Calculated properties

At the RPBE//r2SCAN+rVV10 level, the etch step *AsH + HF(g) → F (on 1 In) + *AsH-H (HF splitting its H-F bond; once the site has reacted with 1 HF) on (110) face of InAs with no preadsorbed species (simulation box with 1.57 nm² in-plane area) (remark: not checked against measurements; a higher saddle may lie on the way; the product is barely a minimum; the saddle covers only a later part of the step; the saddle covers only part of the step) shows a reverse barrier of 0.06 eV.

At the HSE06 hybrid DFT level, a defect pair of F substituting for O and Hf substituting for Si (F_O–Hf_Si) in low quartz (SiO2) (lowest-energy configuration for each charge state) (remark: not checked against measurements) shows a relaxation volume (charge -1, Fermi level at the valence band top) of 31.9 Å³, a relaxation volume (charge -1, Fermi level at the conduction band bottom) of 15.1 Å³, a slope of the formation energy with tensile biaxial strain in the (001) plane (charge -1, Fermi level at the valence band top) of -125 meV/%, a slope of the formation energy with tensile strain under uniaxial stress along [100] (charge -1, Fermi level at the valence band top, minimum over orientations) of -107 meV/% and a slope of the formation energy with tensile strain under uniaxial stress along [100] (charge -1, Fermi level at the valence band top, maximum over orientations) of -11 meV/%.

According to CCSD(T) with measured sublimation enthalpies and rev-vdW-DF2's formation energy of the solid, the reaction TiF4(g) + 3 SiH4(g) → TiSi2(s) + SiF4(g) + 6 H2(g) has a reaction enthalpy at 298 K of -2.70 eV.

According to one-shot HSE06 on r2SCAN+rVV10 orbitals and geometries, a free-standing 6-cation-layer (01-11) slab of hexagonal P-3m1 La2O3 (Miller indices referred to a 3.9 × 3.9 × 6.1 Å cell, 2×1 surface cell, 3 NH3 adsorbed per 55 Å² cell on each surface) (remark: not checked against measurements; some molecules are loosely bound and turn easily; sensitive to the arrangement of H; the k-mesh can miss a band edge) has an ionisation energy (mean of both faces) of 4.90 eV, an electron affinity (mean of both faces) of 0.69 eV and a calculated band gap (counting any surface states) of 4.21 eV.

According to LAK on r2SCAN geometries, an In atom (bonded to 5 O at 2.07 to 2.23 Å) in amorphous InZnO_x (In/Zn = 5/1) (no defects, quench #5) (remark: such values missed their lab check, which had only other elements; a learned potential made the glass) has a quadrupole coupling C_Q of ¹¹⁵In of -147 MHz.

At the r2SCAN meta-GGA level, a Si vacancy near the interface of pseudomorphic Ge on Si(001) (Si side of interface 1, 4.8 Å in, site bound to 4 Si) (remark: one site in one model; one charge is only metastable; the same calculation in HSE06 missed its lab check) shows a transition level above valence band of Ge (0/-1) of -0.35 eV and a transition level above valence band of Ge (-1/-2) of -0.27 eV.

According to r2SCAN molecular dynamics, the recoil ejection of Ga(OH) from the surface of GaN(10-10):OH,H (OH on each top Ga, H on each top N) (T = 0 K, supercell area 0.99 nm², outward normal recoil of the whole Ga(OH) species, with its Ga atom 2.15 Å deeper than the topmost atom and 3 Ga–N bonds to the surface) (remark: not checked against measurements; the threshold for a recoil of one of its atoms alone could be quite different) has a threshold recoil energy of 11.7 eV and a ratio of the threshold recoil energy to the frozen-atom removal energy of 1.60.

According to HSE06 hybrid DFT, C on N's site next to Mg on Al's site in wurtzite AlN in P63mc (charge -1, spin 1/2, about C3v symmetry, nucleus: N with 3 Al at 1.84 to 1.86 Å and 1 Mg at 2.01 Å, 3.34 Å from the atom with the most spin, mean of 3 alike) has a principal ¹⁴N hyperfine value (smallest in size) of 1.82 MHz, a principal ¹⁴N hyperfine value (middle in size) of 1.83 MHz, a principal ¹⁴N hyperfine value (largest in size) of 5.74 MHz and a core-polarization part of the isotropic ¹⁴N hyperfine coupling of -1.16 MHz.

According to r2SCAN meta-GGA, cerium-doped R3m InGaZnO4 with a dopant concentration of 1.4×10²¹ cm⁻³ (11.1% of the zinc sites) (non-SOC calculation, crystal with distinct Ga and Zn layers, ordered array of charge-neutral dopants, undoped lattice constants from r2SCAN) (remark: not checked against measurements) has a dopant scattering potential for electrons (rms matrix element times cell volume, between states 0.73 Å⁻¹ apart and 1.51 eV from the band edge) of 6 eV Å³.

According to r2SCAN+rVV10, the band of the O-H stretch of hydrogen-bonded OH bonded to two Al (the lower in wavenumber of 2 such; 2 modes per cell) at the reacting site before the step O-SiMe3* + TiCl4 → O-TiCl3* + SiMe3Cl (earlier: SiMe3(NMe2) binds at O-H and loses NMe2 as HNMe2) on hydroxylated (0001) surface of α-Al2O3 at a bridging OH coverage of 15.3 nm⁻² (computational cell 1.4 nm² in area) (remark: such values missed their lab check in r2SCAN+rVV10) has a harmonic wavenumber (intensity-weighted mean) of 3589 cm-1 and a harmonic wavenumber with D in place of H of 2612 cm-1.

According to LAK ΔSCF on r2SCAN geometries, an O atom (bonded to 3 Al at 1.75 to 1.80 Å; 2.4 Å from the defect's centre; 3.4 Å into the amorphous Al2O3 from the electrode's outer plane) at F on O's site (1.8 Å into the amorphous Al2O3 from the electrode's outer plane) in a stack of amorphous Al2O3 between W(110) electrodes with 6.2 more O per nm² (remark: atoms' shifts narrowly missed their lab check; one small model of the interface; the stack has a lower, rebuilt form; includes a wider rearrangement of the stack; atoms move off their sites; the shift's zero is unsure by a few tenths of an eV) has a core-level O 1s binding-energy shift (relative to the mean line 3 to 5.5 Å from the metal in the amorphous Al2O3 without the defect) of -0.51 eV.

According to transition-state theory on r2SCAN+rVV10, the etch step (*Si)(*SiH)2Si(CH3) + HCl(g) → (*Si)(*SiH)SiCl(CH3) + *SiH2 (HCl breaking the Si-Si chain bond) on Si(110) surface with each topmost Si atom bonded to one H atom (simulation box with 1.25 nm² in-plane area) (remark: this method missed its lab check on barriers) has a log10 of the rate of crossing the barrier in s⁻¹ (from the gas at 1 Torr, per free site, 25 °C) of -25.2, a log10 of the rate of crossing the barrier in s⁻¹ (from the gas at 1 Torr, per free site, 250 °C) of -13.2, a log10 of the rate of crossing the barrier in s⁻¹ (from the gas at 1 Torr, per free site, 600 °C) of -6.8, a log10 of the rate constant of crossing the barrier in s⁻¹ (from the adsorbed state, 25 °C) of -18.7 and a log10 of the rate constant of crossing the barrier in s⁻¹ (from the adsorbed state, 250 °C) of -5.9.